DFT results

At the r²SCAN+rVV10 level, La4S2SeSn (P2/m, no. 10) shows a formation enthalpy of -2.0 eV/atom.
At the r²SCAN level, Co3Si7Y (R-3c, no. 167) shows an Im ε_inter at ħω = 3 eV of 20 and an Im ε_inter at ħω = 5 eV of 17.
At the r²SCAN level, O6TiWZn (P-31c, no. 163) shows a nearest-neighbour W–O distance of 1.92 angstrom, a nearest-neighbour Ti–O distance of 1.95 angstrom and a nearest-neighbour Zn–O distance of 2.14 angstrom.
According to r²SCAN+rVV10, C22H14O3 (P-1, no. 2) has an average Bader charge of C of 0.11 e, an average Bader charge of H of 0.08 e and an average Bader charge of O of -1.19 e.
According to r²SCAN, AuGe4La2Pt (Amm2, no. 38) has a mean imaginary dielectric constant ε₂ due to interband transitions at wavelengths of 800 to 2500 nm of 41.
According to r²SCAN, CoMnNpP2 (I-4m2, no. 119) has a formation enthalpy of -0.8 eV/atom.
According to r²SCAN+rVV10, Ca3Y4Se8 (C2/m) has a ρ × λ (worst axis) of 33.6 ×10⁻¹⁶ Ω m².
According to r²SCAN, B4TiV (Immm, no. 71) has a size of the V NMR quadrupolar coupling CQ of 2.63 MHz, a highest V NQR frequency of 0.560 MHz, a Vzz(B) of 0.36 ×10²¹ V/m², a B-site field-gradient asymmetry parameter of 0.29, a size of the B NMR quadrupolar coupling CQ of 0.358 MHz and a highest B NQR frequency of 0.181 MHz.
At the r²SCAN level, Mo2Pt3Rh3 (P-6m2, no. 187) shows an Im ε_inter at ħω = 0.5 eV of 114, an Im ε_inter at ħω = 0.75 eV of 63, an Im ε_inter at ħω = 1 eV of 54, an Im ε_inter at ħω = 1.25 eV of 46, an Im ε_inter at ħω = 1.5 eV of 48 and an Im ε_inter at ħω = 2 eV of 44.
According to r²SCAN+rVV10, CsK6O2 (P-31m, no. 162) has a magnetic moment of 0.1 μB/atom.
At the r²SCAN level, AgPdF6 (P-1) shows a shear modulus μ of 15.2 GPa, a Young's modulus of elasticity of 40.1 GPa, a transverse contraction ratio of 0.32, a theoretical density of 5.14 g/cm^3, a hydrostatic bulk modulus of 34.5 GPa and an elastic anisotropy (universal index) of 3.7.
At the r²SCAN + spin-orbit coupling level, Cl4Na2O2U (C2/m, no. 12) shows a spin-splitting energy ΔE (VB) of 0.00 meV, a valence-band spin-splitting strength αv of 0.00 eV Å, a conduction-band spin splitting of 0.00 meV and a conduction band spin splitting parameter αc of 0.00 eV Å.
According to r²SCAN, F9K3Zn2 (P-3m1, no. 164) has a Vzz(Zn) of 0.70 ×10²¹ V/m², a Zn-site field-gradient asymmetry parameter of 0.00, a size of the Zn NMR quadrupolar coupling CQ of 2.06 MHz and a highest Zn NQR frequency of 0.618 MHz.
According to r²SCAN+rVV10, CuHTe (P-1, no. 2) has a 450 nm reflectance of 17 %, a 550 nm reflectance of 36 %, a 633 nm reflectance of 40 % and a 650 nm reflectance of 42 %.
According to r²SCAN+rVV10, NaRbSe3Th (P21/m, no. 11) has a volume of 31 Å^3/atom.
At the r²SCAN level, AsIr4La2Sb3 (P-4m2, no. 115) shows an average Bader charge of La of 1.61 e, an average Bader charge of Ir of -1.03 e, an average Bader charge of Sb of 0.34 e and an average Bader charge of As of -0.11 e.
According to r²SCAN, FNSr (C2/m, no. 12) has a K/G of 1.97, a longitudinal speed of sound of 5.27 km s⁻¹, a shear wave velocity of 2.90 km s⁻¹, an average elastic wave velocity vm of 3.23 km s⁻¹, a Debye temperature of 383 K and a theoretical minimum κL of 0.98 W m-1 K-1.
At the r²SCAN level, CrIn2Pt9 (P4/mmm, no. 123) shows a total DOS at the Fermi energy calculated with SOC of 0.97 per eV per atom.
At the r²SCAN shifted to the HSE06 gap level, Np3CmO8 (R-3m, no. 166) shows a n⊥c (λ = 589 nm) of 1.45 and an index of refraction along c at a wavelength of 589 nm of 2.59.
According to r²SCAN, Au8ScZn2 (C2/m, no. 12) has a Vzz(Sc) of -1.05 ×10²¹ V/m², a Sc-site field-gradient asymmetry parameter of 0.19, a size of the Sc NMR quadrupolar coupling CQ of 5.60 MHz, a highest Sc NQR frequency of 1.20 MHz, a Vzz(Zn) of 1.99 ×10²¹ V/m² and a Zn-site field-gradient asymmetry parameter of 0.27.
According to r²SCAN, Ca3N8NbTa3 (R-3m, no. 166) has a size of the Ta NMR quadrupolar coupling CQ of 476 MHz, a highest Ta NQR frequency of 102 MHz, a Vzz(Nb) of -0.87 ×10²¹ V/m², a Nb-site field-gradient asymmetry parameter of 0.00, a size of the Nb NMR quadrupolar coupling CQ of 6.77 MHz and a highest Nb NQR frequency of 1.13 MHz.
According to r²SCAN+U, Cl2F4K2W (C2/m, no. 12) has a me* of 14.00 m0.
At the r²SCAN+rVV10 shifted to the HSE06 gap level, Br8Cs2Th (C2/m, no. 12) shows a nb(589 nm) of 1.68, a refractive index (589 nm, 56° from c) of 1.71 and a refractive index n at 26° from [100] (λ = 589 nm) of 2.21.
At the r²SCAN level, Ga2IrSr8 (C2/m, no. 12) shows an unscreened plasma frequency of 1.68 eV, an rms band velocity at the Fermi level of 2.18 ×10⁵ m/s, a bulk resistivity × electron mean free path of 41.8 ×10⁻¹⁶ Ω m², a ħω_p,min of 1.34 eV, a maximum Drude plasma frequency of 2.11 eV and a ρλ along the most favorable axis of 27.5 ×10⁻¹⁶ Ω m².
According to r²SCAN, ordered YSe0.75S0.25 (Cmmm, no. 65) has a CIELAB lightness of 80, a CIELAB red-green coordinate a* of -1, a b* of 29 and a CIELAB chroma C* of 29.
At the r²SCAN level, V2Zn (Fmmm) shows a Re εr at 633 nm wavelength of 2.9 and an Im(ε) at 633 nm of 22.
According to r²SCAN, HfTa5Ru6 (Cmmm) has a ρ × λ (worst axis) of 15.2 ×10⁻¹⁶ Ω m².
According to r²SCAN, Au4CaInSc2 (R-3m, no. 166) has an Im ε_inter at ħω = 3 eV of 11 and an Im ε_inter at ħω = 5 eV of 6.0.
At the r²SCAN level, CePm2PN5 (I4/mcm) (remark: 4f levels left out) shows a calculated VBM–CBM gap of 0.5 eV.
At the r²SCAN level, Au6Mg (P4/mmm, no. 123) shows a ρ × λ (worst axis) of 14.2 ×10⁻¹⁶ Ω m².
According to r²SCAN, YCoSn (P-62m) has a nearest-neighbour Co–Sn distance of 2.70 angstrom and a nearest-neighbour Y–Co distance of 2.93 angstrom.
At the r²SCAN level, Au2In2Mg (Pmmn, no. 59) shows a single-crystal elastic constant C11 of 126 GPa, a single-crystal elastic constant C12 of 47.2 GPa, a single-crystal elastic constant C13 of 61.8 GPa, a single-crystal elastic constant C22 of 125 GPa, a single-crystal elastic constant C23 of 72.8 GPa and a single-crystal elastic constant C33 of 110 GPa.